Relaxed structures from a DFT study of the reaction Al(CH3)3* → Al(CH3)2* + CH3* on Rh(211) precovered with 5.6 Cl per nm²

They can include metastable forms and reference structures, such as a clean host or a free molecule. Learned potentials proposed many of the starting structures, and made any amorphous part.

A slab (Cl6Rh72), relaxed in rev-vdW-DF2 with the first 36 atoms held:
78
Lattice="10.4379 0 0 -2.0876 10.227 0 0 0 25" pbc="T T F"
Rh 9.394 0.852 6
Rh 7.307 2.557 6
Rh 5.219 4.261 6
Rh 3.131 5.966 6
Rh 1.044 7.67 6
Rh -1.044 9.375 6
Rh 3.479 0 6.778
Rh 1.392 1.704 6.778
Rh -0.696 3.409 6.778
Rh 7.654 5.114 6.778
Rh 5.567 6.818 6.778
Rh 3.479 8.523 6.778
Rh 5.915 0.852 7.556
Rh 3.827 2.557 7.556
Rh 1.74 4.261 7.556
Rh -0.348 5.966 7.556
Rh 8.002 7.67 7.556
Rh 5.915 9.375 7.556
Rh 0 0 8.334
Rh 8.35 1.704 8.334
Rh 6.263 3.409 8.334
Rh 4.175 5.114 8.334
Rh 2.088 6.818 8.334
Rh 0 8.523 8.334
Rh 2.436 0.852 9.112
Rh 0.348 2.557 9.112
Rh 8.698 4.261 9.112
Rh 6.611 5.966 9.112
Rh 4.523 7.67 9.112
Rh 2.436 9.375 9.112
Rh 6.959 0 9.89
Rh 4.871 1.704 9.89
Rh 2.783 3.409 9.89
Rh 0.696 5.114 9.89
Rh -1.392 6.818 9.89
Rh 6.959 8.523 9.89
Rh 9.383 0.838 10.636
Rh 3.126 5.959 10.627
Rh 7.294 2.535 10.676
Rh 5.214 4.241 10.652
Rh 1.025 7.661 10.652
Rh -1.063 9.358 10.677
Rh 1.387 1.687 11.409
Rh 9.726 3.401 11.409
Rh 7.643 5.098 11.389
Rh 5.555 6.792 11.411
Rh 3.457 8.506 11.411
Rh 1.379 10.213 11.389
Rh 5.913 0.839 12.193
Rh 3.821 2.552 12.229
Rh 1.728 4.247 12.191
Rh -0.351 5.958 12.229
Rh 7.99 7.666 12.193
Rh 5.908 9.366 12.233
Rh 8.338 1.721 12.988
Rh 6.254 3.422 13.039
Rh 4.158 5.123 12.994
Rh 2.1 6.803 12.994
Rh 0.015 8.517 13.039
Rh -2.069 10.219 12.988
Rh 2.446 0.874 13.724
Rh 0.367 2.58 13.729
Rh 8.717 4.276 13.724
Rh 6.569 5.969 13.715
Rh 4.499 7.641 13.687
Rh 2.448 9.334 13.715
Rh 4.848 1.692 14.458
Rh 2.81 3.417 14.466
Rh 0.698 5.141 14.466
Rh 9.039 6.793 14.458
Rh 6.897 8.456 14.48
Rh 4.818 10.153 14.481
Cl 9.527 1.016 15.15
Cl 6.875 4.12 15.335
Cl 0.574 9.267 15.335
Cl 1.971 4.544 16.348
Cl 5.859 0.799 16.405
Cl 7.963 7.606 16.405
